According to ωB97M-V//ωB97X-D3(BJ), the gas-phase dissociation AlMe2(SiH3)⁺ → AlMe(SiH3) + CH3⁺ (remark: not checked against measurements) has a dissociation energy at 0 K of 4.91 eV. At the ωB97M-V//ωB97X-D3(BJ) level, loss of I⁻ from gaseous SbI3⁻ to give SbI2 (remark: not checked against measurements) shows a dissociation energy at 0 K of 1.26 eV. At the ωB97M-V//ωB97X-D3(BJ) level, the gas-phase dissociation Se(iPr)Cl⁺ → Se(iPr) + Cl⁺ (remark: not checked against measurements) shows a dissociation energy at 0 K of 7.20 eV. At the ωB97M-V//ωB97X-D3(BJ) level, the gas-phase dissociation BCl(OEt)⁺ → B(OEt)⁺ + Cl (remark: not checked against measurements) shows a dissociation energy at 0 K of 5.61 eV. According to ωB97M-V//ωB97X-D3(BJ), the gas-phase dissociation SiMe2Et⁺ → SiMeEt + CH3⁺ (remark: not checked against measurements) has a dissociation energy at 0 K of 6.33 eV. At the ωB97M-V//ωB97X-D3(BJ) level, loss of Br⁻ from gaseous TeHBr⁻ to give TeH (remark: not checked against measurements) shows a dissociation energy at 0 K of 0.55 eV. At the ωB97M-V//ωB97X-D3(BJ) level, the gas-phase dissociation Mo(C2Me2)(CO)4⁺ → Mo(C2Me2)(CO)3⁺ + CO (C2Me2: 2-butyne) (remark: not checked against measurements; far from the other functionals) shows a dissociation energy at 0 K of 1.44 eV. At the ωB97M-V//ωB97X-D3(BJ) level, the gas-phase dissociation Zn(dmae)⁺ → Zn⁺ + dmae (dmae: 2-dimethylaminoethoxo) (remark: not checked against measurements; the ion is at best metastable) shows a dissociation energy at 0 K of 4.49 eV.